DFT results

## reaction of [VO$_{2}$(H$_{2}$O)$_{4}$]⁺ with C$_{3}$H$_{4}$O$_{4}$ in water to give [VO$_{2}$(C$_{3}$H$_{4}$O$_{4}$)(H$_{2}$O)$_{3}$]⁺ and H$_{2}$O, ligand, in any protonation state: malonate
DLPNO-CCSD(T)/CBS//B3LYP-D4 plus ωB97M-V/SMD solvation with no outer waters results
remark: not checked against measurements, and ωB97M-V/SMD's mean absolute error on binding constants is 8.1 log units
log_10 K (25 °C): -1.7

## zinc blende GaN doped with 12.5% Sc on the cation sites, stress-free, one quasi-random Ga42Sc6N48 cell
r2SCAN+rVV10 results
cell volume divided by the number of cation sites: 23.34 Å^3

## 180° ferroelectric domain wall lying in the (31$\bar{4}$0) plane of wurtzite GaN, an IDB* with a kink every 3½ cells, whose step moves those kinks, at -1% biaxial strain across the polar axis
r2SCAN+rVV10 results
remark: this method missed its lab check
excess length normal to the domain wall: 5 pm

## amorphous InGaZnO4 of low density (5.24 g/cm³), O atom (bonded to 2 Ga and 1 Zn; 2.91 Å from the defect) at an O vacancy (charge 0; the missing O was bonded to 2 Ga and 1 Zn; nearest metals Ga at 1.5 Å, Ga at 1.6 Å, Zn at 1.9 Å, Zn at 3.1 Å and Ga at 3.7 Å)
LAK on r2SCAN geometries results
remark: such values missed their lab check; a learned potential made the glass
oxygen-17 quadrupolar coupling C_Q: 5.09 MHz

## 4H-carborundum (P6$_{3}$mc), Na replacing Si, 4H polytype, quasi-cubic (k) Si site, neutral, 3 unpaired electrons, averaged over directions
HSE06 (partly with r2SCAN force constants) + T-matrix and Boltzmann transport results
remark: the same calculation in r2SCAN missed its lab check; leaves out scattering by the defect's spin or reorientation; the change in the bonds probably reaches beyond the atoms calculated; rough, as it's largely extrapolated to long waves; from a small supercell, whose images affect the defect strongly
κ$_{L}$ at room temperature with 1 × 10²¹ defects/cm³: 66.9 W/m·K

## a-SiO$_{2}$ with an OH site density of 4.1 sites/nm², butanethiol adsorbed, 1.45 nm² cell
transition-state theory on rev-vdW-DF2//r2SCAN+rVV10 results
remark: not checked against measurements; one patch of a glass that a learned potential made; the slab has a lower form
activation energy of non-dissociative desorption at 250 °C (Arrhenius): 0.78 eV
log10 of the molecular desorption rate constant in s⁻¹ at 150 °C: 8.1
log10 of the molecular desorption rate constant in s⁻¹ at 250 °C: 9.9
log10 of the molecular desorption rate constant in s⁻¹ at 350 °C: 11.1
log10 of the molecular desorption rate constant in s⁻¹ at 450 °C: 12.0

## corundum (aluminum(III) oxide), vacancy-Ge pair ($\mathrm{V_{Al}}$–$\mathrm{Ge_{Al}}$), charge -1, spin 1/2, about C1 symmetry, nucleus: O with 3 Al at 1.87 to 1.99 Å, with the most spin
DFT-HSE06 results
¹⁷O principal hyperfine coupling constant (smallest in magnitude): 70.7 MHz
¹⁷O principal hyperfine coupling constant (middle by magnitude): 70.8 MHz
oxygen-17 hyperfine interaction tensor eigenvalue farthest from zero: -302 MHz
core-polarization contribution to the ¹⁷O isotropic hyperfine coupling constant: 104 MHz

## surface step SiH$_{2}$OC(CF$_{3}$)(CHC(CF$_{3}$)(O))* → SiHOC(CF$_{3}$)(CHC(CF$_{3}$)(O))* + H* on the Ir(111) surface
r2SCAN+rVV10//rev-vdW-DF2 results
remark: the same calculation in rev-vdW-DF2 missed its lab check; a pose with a barely broken bond is lower; no saddle was found on the path
barrier along the proposed path, relative to the adsorbed reactant: 0.00 eV

## diamond cubic Si (Fd-3m), interstitial Fe next to interstitial H, charge +2, spin 3/2, about Cs symmetry
r2SCAN on HSE06 geometries results
total iron spin population: 2.54 electrons
total hydrogen spin population: 0.00 electrons
total silicon spin population: 0.46 electrons

## adsorbate-free Mo (110) facet, C atom (in C4H10AlO; bonded to 3 H and Al) of reacted AlMe2(OiPr) (split into C4H10AlO (on Mo) and CH3 (on Mo)), coverage 0.89 per nm²
RPBE ΔSCF on r2SCAN+rVV10 geometries results
remark: not checked against measurements; other products may be lower; the hole is probably overscreened in this small cell; a charge-transfer final state, so the main line may lie higher
C 1s CLS (reference: C bonded to 3 H and Al in gas-phase Al(CH3)2(OiPr), work function φ of the adsorbate-free surface added): -1.33 eV

## TiN(001)/a-HfO$_{2}$/a-SiO$_{2}$/TiN(001) with 1.7 nm⁻² of excess O, added Al atom (bonded to 5 O at 1.85 to 1.95 Å; 2.3 Å into the amorphous HfO2 from the electrode's outer plane) at Al on N's site (2.3 Å into the amorphous HfO2 from the electrode's outer plane) in a stack
PBEsol ΔSCF on r2SCAN geometries results
remark: atoms' shifts narrowly missed their lab check; one small model of the interface; includes a wider rearrangement of the stack; atoms move off their sites; the oxide's binding energies are probably too high
Al 2p CEBE (zero at E$_{F}$, scale calibrated to one measured line): 75.39 eV

## bare W(110), reaction Mo(MeCp)(CO)2(NO) → O* + C8H7MoNO2* (Mo(MeCp)(CO)2(NO) = dicarbonyl(methylcyclopentadienyl)(nitrosyl)molybdenum) at a full inhibitor layer of (dimethylamino)trimethylsilane (bound by SiMe3(NMe2) → SiC5H14N* + ½ H2; 2.0 per nm²), 1.48 nm² cell
rev-vdW-DF2//r2SCAN+rVV10 results
remark: not checked against measurements; the inhibitors move aside, over an unknown barrier; the top may be a constrained point on the way into the layer
E$_{TS}$ − E(separated reactants): 0.15 eV

## bare (111) face of copper, benzaldehyde adsorbed, 0.88 nm² cell
RPBE//r2SCAN+rVV10 results
remark: not checked against measurements
molecular ΔE$_{ads}$ (negative for binding): 1.53 eV

## a-HfO$_{2}$ with an OH site density of 6.7 sites/nm², reaction [C5H7O2]* + Ru(EtCp)2 → EtCp* + [C5H7O2]Ru(EtCp)* (Ru(EtCp)2 = bis(ethylcyclopentadienyl)ruthenium) at a full inhibitor layer of acetylacetone (enol) (bound by Hacac + OH* → C5H7O2* + H2O; 3.3 per nm²), less one molecule per cell,, 1.19 nm² cell
optB88-vdW//r2SCAN+rVV10 results
remark: not checked against measurements; from a constrained structure, not a true saddle; one patch of a glass that a learned potential made
E$_{TS}$ − E(separated reactants): 3.92 eV

## gaseous Hf(SMe)4, name: tetrakis(methanethiolato)hafnium
ωB97M-V//ωB97X-D3(BJ) results
remark: not checked against measurements
vertical IP: 8.86 eV
adiabatic ionisation potential (AIP): 8.25 eV
vertical EA: 0.43 eV
adiabatic electron affinity: 1.02 eV
vertical detachment energy (VDE) of the anion: 1.39 eV

## NH$_{2}$/NH-terminated β-Si$_{3}$N$_{4}$(0001) with 6.0 NH$_{2}$ nm⁻² and 6.0 NH nm⁻², surface N atom (bonded to 2 H and Si, and to B of the adsorbate; donating an H bond to N; level with the adsorbate-free surface's top heavy atom) beside intact adsorbed BF3, coverage 0.67 per nm²
r2SCAN+rVV10 results
minimum N–H bond length: 1.02 Å
largest bond length d(N–H): 1.03 Å
N–Si bond length: 1.81 Å
r(N_surf–B_ads): 1.62 Å
donated H-bond length (H···N): 2.05 Å